DFT results

Formula	Theory	Remark	Result
O_i defect in amorphous In-Ga-Zn oxide, cation ratio In:Ga:Zn = 1:1:4	DD-PBE0	a learned potential made the glass; not checked against measurements; it may sooner change its charge at some sites; a lower hop is often missed	standard deviation over sites of the lowest single-hop barrier (charge -2, the spare oxide ion moves on) 0.24 eV
interstitial oxygen in amorphous InGaZnO₄ quenched at 270 K/ps	HISS	a learned potential made the glass; not checked against measurements; it may sooner change its charge at most sites; a lower hop is often missed	standard deviation over sites of the lowest single-hop barrier (charge 0, the O-O bond passes to another pair of O) 0.28 eV